Calculated properties

formula, functional, remark, reaction energy (each species adsorbed separately) [eV]
dissociation of adsorbed CH3CH2C into adsorbed CH3CHC and H on the Al/Sc-terminated Al3Sc(111) surface, rev-vdW-DF2, not checked against measurements, -0.29
the reaction C2H5* + O* → CH3CH* + OH* on W(110), optB88-vdW//rev-vdW-DF2, not checked against measurements, 0.82
"SiHCl3* → SiCl3* + H* on C49 TiSi2(021) (Si-terminated, a < c < b setting)", rev-vdW-DF2, not checked against measurements, -0.87
dissociation of adsorbed CH2NH into CHNH* and H* on Si-terminated Mo5Si3(110), optB88-vdW//rev-vdW-DF2, not checked against measurements, 0.23